crystal	system	functional	remark	ionization potential (IP) on the positive-polarization side [eV]	ionization potential (IP) of the negative polar face [eV]	χ (P⁺ surface) [eV]	χ (P⁻ surface) [eV]	theoretical bandgap energy (counting any surface states) [eV]
slab model of the orthorhombic Pca21 HfO2 (111) surface (free-standing, 5 cation layers)	polar axis [001], (1×2) surface cell of 90 Å² with 1 × (OH⁻ adsorbed on the P+ surface, H⁺ on the P− surface)	r²SCAN+rVV10	not checked against measurements; sensitive to the arrangement of H; the k-mesh can miss a band edge	5.80	6.71	2.05	2.96	3.8
slab model of the orthorhombic Pca21 ZrO2 (111) surface (free-standing, 2 cation layers)	polar axis along c, 4 × (O → 2 F) per face per 46 Å² cell, face polarity as cut	one-shot HSE06 on r²SCAN+rVV10 orbitals and geometries	not checked against measurements; the film left that phase as it relaxed, and what it became depends on the search; the phase may yet survive in DFT; the k-mesh can miss a band edge	10.42	9.99	4.25	3.82	6.2